{"compound": "Mo(110) (clean surface)", "system": "surface Mo atom (bonded to 10 Mo, and to N and Hf of the adsorbate; 0.1 Å above the adsorbate-free surface's top heavy atom) beside intact adsorbed Hf(NMe2)4, θ = 0.89 nm⁻²", "method": "r²SCAN ΔSCF on r²SCAN+rVV10 geometries", "remark": "its lab check passed, but had no case like this", "core-level Mo 3d5/2 binding energy (from the Fermi level, calibrated to one measured line) [eV]": 227.71, "core-level Mo 3d5/2 binding-energy shift (relative to the substrate's own line) [eV]": -0.18, "initial-state part of the Mo 3d5/2 shift (relative to the substrate's own line) [eV]": -0.09, "final-state (screening) part of the Mo 3d5/2 shift (relative to the substrate's own line) [eV]": -0.09}